Rh [#225], suspended 0.81 nm diameter [110]-oriented nanowire, 10 atoms/cell, 300 K, I ∥ wire axis
functional: DFT (r2SCAN)
remark: not checked against measurements; magnetic here, unlike the bulk, perhaps spuriously; functionals differ widely on its moments; a lower magnetic state may have been missed
ballistic Landauer conductance: 9.70 G₀
area-normalized ballistic conductance: 1.47 ×10¹⁵ S/m²
ballistic conductance per unit area relative to bulk: 0.635
conductivity relative to bulk at the same constant relaxation time: 0.491
relative contribution of the majority spin channel to the total ballistic conductance: 46 %

gas-phase reaction Pt(nacnac)2 → Pt(nacnac) + nacnac, nacnac: N,N'-dimethyl-2,4-pentanediiminato
functional: a collision-limit estimate on ωB97M-V//PBE0-D3(BJ)
remark: not checked against measurements
upper-limit estimate of log10(k<sub>∞</sub> / s⁻¹) at T = 200 °C: -20.6
upper-limit estimate of log10(k<sub>∞</sub> / s⁻¹) at T = 300 °C: -12.9
upper-limit estimate of log10(k<sub>∞</sub> / s⁻¹) at T = 400 °C: -7.5

NbAl3 [I4/mmm], (001) surface, D022 structure, 17.1 Å slab, relaxed in the 1×1 cell, cut between atomic planes 2.14 Å apart, with Al outermost on one side and Nb and Al on the other, on the side cut with Nb and Al outermost, for the Nb atom 0.28 Å below the outermost atom
functional: DFT (r2SCAN)
remark: may depend on the slab's thickness
vertical shift from the bulk lattice site (positive towards the vacuum): -0.07 Å
displacement parallel to the surface from the ideal bulk site: 0.00 Å
Bader effective charge Q: -0.41 e
shortest Nb-Al interatomic distance: 2.724 Å

gaseous PtF6, name: platinum hexafluoride
functional: ωB97M-V without VV10//ωB97X-D3(BJ)
remark: not checked against measurements
mean static electronic polarizability ⟨α⟩: 9.01 Å^3

θ-Al2O3 [C2/m], F on O's site, charge 0, spin 1/2, on the O site with 3 Al at a mean 1.79 Å, about Cs symmetry, nucleus: O with 3 Al at 1.75 to 1.87 Å, 1.75 Å from the atom with the most spin, mean of 2 alike
functional: r²SCAN on HSE06 geometries
remark: this charge is never the stable one
eQV_zz/h at the ¹⁷O nucleus: 2.54 MHz
atomic spin population (Voronoi partitioning): 0.051 electrons

gaseous HfCl3I, name: trichloroiodohafnium
functional: r²SCAN-D4//ωB97X-D3(BJ)
remark: not checked against measurements; probably a little low, as the bonds to iodine come out too short
vertical electron affinity (VEA): 0.75 eV
VDE (anion): 2.20 eV

Rh<sub>3</sub>Nb [#221], geometry optimized at the r²SCAN level
functional: PBEsol + Boltzmann transport with a constant relaxation time
remark: the same calculation in r2SCAN missed its lab check on Hall coefficients for a constant mean free path
ordinary R<sub>H</sub> (295 K, B → 0): 2.61 ×10⁻¹⁰ m³/C

C interstitial at the asymmetric 22° (10 -9 -1 7)/(5 -11 6 7) grain boundary in hcp Ru, site no. 63 of 101 in order of increasing energy from a machine-learning potential, 0.84 solutes per nm²
functional: PBEsol + Landauer transport
remark: the same calculation in r2SCAN missed its lab check on pure metals' clean boundaries
excess specific resistance relative to the clean boundary: -0.002 fΩ m²
area-specific resistance: 0.666 fΩ m²
R̄ (incident from (10 -9 -1 7) grain): 50.7 %
R̄ (incident from (5 -11 6 7) grain): 51.9 %
Landauer conductance per unit cross-sectional area: 0.7702 ×10¹⁵ S/m²

Al [Fm-3m], N-S pair (interstitial N and S off-centre on a vacant Al site), 108-site supercell
functional: DFT (r2SCAN)
d(N–S) in the lowest-energy structure found: 3.15 Å

GaAs, As self-interstitial, charge state -1
functional: DFT (r2SCAN)
remark: such values missed their lab check, which had only other elements; one k-point can split like atoms by about 0.3 eV
initial-state Ga 2p core-level shift (CLS) in binding energy vs. pristine bulk, mean over 2 atoms 2.5 Å from the defect centre: -0.62 eV
initial-state Ga 2p core-level shift (CLS) in binding energy vs. pristine bulk, mean over 2 atoms 2.9 Å from the defect centre: -0.69 eV
initial-state Ga 2p core-level shift (CLS) in binding energy vs. pristine bulk, mean over 2 atoms 4.5 Å from the defect centre: -0.14 eV
initial-state Ga 2p core-level shift (CLS) in binding energy vs. pristine bulk, mean over 2 atoms 4.6 Å from the defect centre: -0.16 eV

gaseous IrH2Cl2⁺, cation of: dichlorodihydridoiridium
functional: ωB97M-V//ωB97X-D3(BJ)
spin degeneracy of the electronic ground state: 3

short-circuited TaN(111)/Hf<sub>0.5</sub>Zr<sub>0.5</sub>O<sub>2</sub>(001)/TaN(111) capacitor with a polar Pca2_1 film and Ta-terminated electrodes, 4 cation monolayers, chemically ordered, rocksalt TaN epitaxially strained to the ferroelectric, atomically sharp interfaces, monodomain, P referenced to the Fm-3m fluorite phase
functional: r²SCAN+rVV10
remark: not checked against measurements
lower principal value of the electrode's lattice-mismatch strain when fitted to the film (positive if stretched): -2.6 %
algebraically larger principal strain of the electrode made commensurate with the film (compression negative): -2.4 %

bare TiN(100), MoCl5 adsorbed on a full inhibitor layer of pyridine (bound by pyridine → C5H4N* + ½ H2; 4.5 per nm²), 1.78 nm² cell, gas at 10 Pa
functional: transition-state theory on r²SCAN+rVV10
remark: not checked against measurements; each molecule is taken to wait as the bound ion; its electronic state is in doubt; the adsorbed precursor is ionized, so this holds only at about one per cell; with estimated vibrations
lg θ<sub>eq</sub> for molecular adsorption at 400 °C, with no reactions considered: 0.0

MgO [#225], under (110)[001] shear, all other stress components relaxed
functional: DFT (r2SCAN)
length of the most stretched Mg–O bond at 0% shear strain: 2.098 Å
length of the most stretched Mg–O bond at 1.4% shear strain: 2.098 Å
length of the most stretched Mg–O bond at 3.5% shear strain: 2.098 Å
length of the most stretched Mg–O bond at 7% shear strain: 2.101 Å
length of the most stretched Mg–O bond at 10.5% shear strain: 2.106 Å
length of the most stretched Mg–O bond at 14% shear strain: 2.113 Å

vacuum-separated Hf<sub>0.5</sub>Zr<sub>0.5</sub>O<sub>2</sub> (111) slab containing 5 cation planes and constructed from the nonpolar orthorhombic structure (space group Pbcn), indexed with a = 4.9 Å, b = 5.7 Å, c = 5.2 Å, alternating Hf/Zr planes, +1.5% in-plane biaxial strain, unpassivated
functional: r²SCAN on r²SCAN+rVV10 geometries
remark: not checked against measurements
specific surface energy (mean of both faces, relative to the equally strained crystal): 1.40 J/m²
energy with respect to strain-free monoclinic bulk (P21/c): 551.8 meV per cation
energy of the equally strained parent crystal relative to the unstrained bulk monoclinic (P21/c) phase: 117.5 meV per cation
absolute value of the vacuum-level discontinuity across the film: 0.12 eV

gas-phase dissociative ionization e⁻ + InMe2(NSi2H6) → InMe2 + NSi2H6⁺ (rearranged) + 2 e⁻
functional: B2GP-PLYP-D3(BJ)//ωB97X-D3(BJ)
remark: not checked against measurements
thermochemical threshold E<sub>th</sub>(0 K): 9.50 eV

isolated neutral Li–Ca atom pair, zero of energy at infinitely separated atoms, lowest electronic state obtained
functional: scalar-relativistic ωB97M-V
remark: not checked against measurements
pair interaction energy at an interatomic distance of 0.07 Å: 7773.2 eV
pair interaction energy at an interatomic distance of 0.1 Å: 4625.0 eV
pair interaction energy at an interatomic distance of 0.125 Å: 3269.0 eV
pair interaction energy at an interatomic distance of 0.15 Å: 2434.9 eV
pair interaction energy at an interatomic distance of 0.2 Å: 1494.5 eV
pair interaction energy at an interatomic distance of 0.25 Å: 985.5 eV

amorphous InZnO_x (In/Zn = 5/1), O atom (bonded to 3 In and 1 Zn; 3.20 Å from the defect) at an O vacancy holding two H (charge +2; as one H on metal and a hydroxyl; the missing O was bonded to 4 In and 1 Zn; nearest metals Zn at 2.0 Å, In at 2.3 Å, In at 2.6 Å, In at 2.7 Å and In at 2.8 Å)
functional: DFT (r2SCAN)
remark: such values missed their lab check; a learned potential made the glass
¹⁷O quadrupolar coupling constant C_Q: -3.04 MHz
asymmetry parameter of the nuclear quadrupole interaction: 0.67

MoO(acac)(ads) on Mo(321), acac: acetylacetonate
functional: rev-vdW-DF2
d_Mo–O of the adsorbed species: 2.03 Å

gas-phase reaction InH3(py) → InH3 + pyridine, py: pyridine
functional: ωB97M-V//PBE0-D3(BJ)
remark: this method missed its lab check
reaction enthalpy for bond cleavage at 298 K: 80.2 kJ/mol
Gibbs free energy of reaction at 298 K and 1 bar: 38 kJ/mol
Gibbs free energy of reaction at 500 K and 1 bar: 8 kJ/mol
Gibbs free energy of reaction at 700 K and 1 bar: -21 kJ/mol

P42/nmc tetragonal HfO<sub>2</sub>, In on 12.5% of cation sites, compensating O vacancies on 3.12% of O sites, zero pressure, one Hf<sub>28</sub>In<sub>4</sub>O<sub>62</sub> SQS
functional: r²SCAN+rVV10
remark: the tetragonal cell is distorted, and is tetragonal only on average; the cell is held, and may deform if free
average Z*<sub>Born</sub>(In): 3.59 e
average Z*<sub>Born</sub>(Hf): 5.19 e
average Z*<sub>Born</sub>(O): -2.58 e

amorphous SiO<sub>2</sub> surface with 4.1 OH groups per nm², band of the antisymmetric C-H stretch of CH3 bonded to C (2 modes per cell) at the reacting site after the step O-H* + Si(nPr)(OMe)3 → O-Si(nPr)(OMe)2* + MeOH, cell area 1.5 nm²
functional: DFT (PBEsol)
remark: such values missed their lab check in r2SCAN+rVV10; one small patch, and a learned potential made the glass; the product may have lower forms
intensity-weighted harmonic frequency ΣI_iω_i/ΣI_i: 3024 cm⁻¹

the reaction Co(CH2CHCH2)(CO)3(g) + 2 SiH4(g) → CoSi2(s) + CH3CHCH2(g) + 3 CO(g) + 7/2 H2(g)
functional: optB88-vdW//rev-vdW-DF2
remark: this method missed its lab check, putting depositions too far uphill
reaction energy without zero-point or thermal corrections: 0.49 eV
free energy of reaction, ΔG<sub>r</sub>, at 200 °C and a partial pressure of 1 bar for each gas: -2.43 eV
free energy of reaction, ΔG<sub>r</sub>, at 300 °C and a partial pressure of 1 bar for each gas: -2.99 eV
free energy of reaction, ΔG<sub>r</sub>, at 400 °C and a partial pressure of 1 bar for each gas: -3.56 eV

O-bound Ru(CO)<sub>3</sub>(TMM·H) complex from the reaction of Ru(TMM)(CO)<sub>3</sub> (TMM = trimethylenemethane) with surface O-H on amorphous Ta<sub>2</sub>O<sub>5</sub> having 4.7 OH per nm², reaction Ru(CO)3(tmm·H)* + H2 → RuH(CO)3(tmm·H)* + H* (with that H on an atom that held the fragment, and then RuC7H8O3 leaves to the gas), 1.27 nm² supercell
functional: ωB97M-V//r²SCAN+rVV10
remark: not checked against measurements; one patch of a glass that a learned potential made; the slab has a lower form
energy barrier with respect to the adsorbed state: 1.11 eV
TS energy relative to separated reactants: 0.73 eV
reaction energy to the adsorbed products, relative to the separated reactants: -0.94 eV
net reaction energy with reactants and products at infinite separation: 0.20 eV
reaction energy for desorption of the gaseous product: 1.15 eV

O⁻ production by DEA to gas-phase WO<sub>2</sub>(NH<sub>2</sub>) with WO(NH<sub>2</sub>) as the neutral fragment
functional: CCSD(T)//ωB97X-D3(BJ)
remark: not checked against measurements
thermochemical threshold E<sub>th</sub>(0 K): 6.11 eV

an O vacancy in amorphous In-Zn oxide (In:Zn = 2:1), mean over 3 sites with 4 In around the O site
functional: hybrid DFT (HSE06)
remark: a learned potential made the glass; probably too shallow; leaves out levels buried in the valence band; some of its traps are shallow in r2SCAN, and may ionise in a larger cell
E<sub>KS</sub> − E<sub>CBM</sub> for the filled defect level, q = 0: -0.87 eV

tetragonal (P42/nmc) Hf0.5Zr0.5O2 with Ga on 6.25% of the cation sites and Ta on 6.25% of the cation sites, stress-free, one quasi-random Hf14Zr14Ga2Ta2O64 cell
functional: DFT (LDA)
remark: the same calculation in r2SCAN+rVV10 missed its lab check
E − E_Pca2_1: 15.4 meV per formula unit

Si, pair made of a substitutional In atom and a vacancy, charge -2, spin 1/2, about C2h symmetry, nucleus: Si with 4 Si at 2.35 to 2.36 Å, 3.91 Å from the atom with the most spin, mean of 4 alike
functional: DD-PBE0 on HSE06 geometries
remark: the isotropic part lacks core polarization
A<sub>iso</sub>(²⁹Si): -8.34 MHz
anisotropic part b of the silicon-29 hyperfine interaction (where A∥ = a + 2b): -1.98 MHz

gaseous SiH2(OSiH3), name: dihydrido(siloxo)silicon
functional: ωB97M-V//ωB97X-D3(BJ)
Si 3p AO contribution to the ionized MO (vertical ionization): 62 %
Si 3s AO contribution to the ionized MO (vertical ionization): 13 %
O 2p AO contribution to the ionized MO (vertical ionization): 11 %
H 1s AO contribution to the ionized MO (vertical ionization): 10 %
root-mean-square radius of the orbital emptied on vertical ionisation: 1.6 Å

(001)Si/Si<sub>4</sub>O<sub>5</sub>N<sub>2</sub> structure, mean line of the regular Si atoms inside the amorphous Si4O5N2 in a stack
functional: HSE06 ΔSCF
remark: one small model of the interface; the frozen core made Si's shifts 12% too large in test molecules; includes this model's interface dipole
Si 2p binding energy shift relative to the average inside the Si layer: 3.64 eV

the gas-phase silylation TiF4 + SiHCl3 → Ti(SiCl3)F3 + HF
functional: ωB97X-D3(BJ)
molar reaction entropy Δ<sub>r</sub>S at T = 298 K and p = 1 bar: -0.9 J/(mol K)
ΣZPE(products) − ΣZPE(reactants): -3.3 kJ/mol

the gas-phase dissociative electron attachment e⁻ + MoSF3 → MoF3 + S⁻
functional: PBE0-D3(BJ)//ωB97X-D3(BJ)
remark: not checked against measurements
thermochemical threshold E<sub>th</sub>(0 K): 1.72 eV